Simulation summary

When xenotime YbPO4 is calculated with DFT-r2SCAN, the density is 6.39 g/cm³, the energy above competing phases is -162 meV/atom and the cohesive energy is 5.87 eV/atom.
We ran r²SCAN+rVV10 on ArCaCl2 in R-3m and found that its formation energy is -2.10 eV/atom.
Experiment gives BaSi2O5 (Pnma) a formation enthalpy of -609 kcal/mol (298 K). We ran DFT-PBE on BaSi2O5 in Cmc21 and found that its formation energy is -2.87 eV/atom.
When Li2GaBO4 in C2221 is calculated with DFT-r2SCAN, the formation energy is -2.36 eV/atom.
When CsKPt3Se4 in Fmm2 is calculated with r²SCAN+rVV10, the net magnetic moment is 0.00 μB/atom.
When HfTiAs in Pnma is calculated with DFT-r2SCAN, the formation energy is -0.99 eV/atom.
When Cr2Be3Si in P63/mmc (no spin) is calculated with DFT-r2SCAN, the formation energy is -0.17 eV/atom.
We ran DFT-r2SCAN on Rb2LaLuO4 in P2/m and found that its net magnetic moment is 0.00 μB/atom.
When ScTiPt2 in Fm-3m is calculated with DFT-PBE, the volume is 17.0 Å³/atom.
We ran r²SCAN+rVV10 on CsNbW2Se6 in P-62m and found that its net magnetic moment is 0.00 μB/atom.
When CsMgBr3 in P63/mmc is calculated with r²SCAN+rVV10, the volume is 31.8 Å³/atom.
As measured, NbCl5 (C2/m) has a band gap of 2.7 eV. When NbCl5 in P-1 is calculated with DFT-r2SCAN, the calculated least direct gap is 2.61 eV.
We ran r²SCAN+U on Co3TiO5 in C2/m and found that its net magnetic moment is 0.00 μB/atom.
When TaFeC in P4/nmm is calculated with DFT-r2SCAN, the calculated band gap is 0.00 eV.
When BaCaSiO4 in P3m1 is calculated with DFT-PBE, the formation energy is -2.98 eV/atom.
We ran DFT-PBE on IrAl3 in P63/mmc and found that its volume is 15.6 Å³/atom.
As measured, PbSe (cubic, Fm-3m) has a band gap of 0.28 eV. When PbSe in Cmcm is calculated with DD-RSH-CAM with spin-orbit coupling, the calculated band gap is 0.85 eV.
We ran r²SCAN+U on MnFeO3 in P-1 and found that its volume is 10.2 Å³/atom.
When Tl2PtI4 in P4/mmm is calculated with DFT-r2SCAN, the density is 6.35 g/cm³, the energy above competing phases is 15 meV/atom and the cohesive energy is 2.63 eV/atom.
We ran DFT-r2SCAN on Li2CoSe2 in Ibam and found that its net magnetic moment is 0.00 μB/atom.
When V14Se3S25 in P3 is calculated with r²SCAN+rVV10, the density is 3.72 g/cm³, the energy above competing phases is 41 meV/atom and the cohesive energy is 4.69 eV/atom.
When OsP4H4 in C2/m is calculated with DFT-r2SCAN, the net magnetic moment is 0.00 μB/atom.
When InBi in P4/nmm is calculated with r²SCAN+rVV10, the density is 8.82 g/cm³, the energy above competing phases is 12 meV/atom, the cohesive energy is 2.62 eV/atom and the states at Fermi level is 0.23 per eV per atom.
When MnRhBe2 in Fm-3m is calculated with DFT-r2SCAN, the largest atomic moment is 3.31 μB, the magnetisation is 0.92 T, the size of the spin polarisation at Fermi level is 48 % and the lead of parallel spins over the best other order is 49 meV per magnetic atom.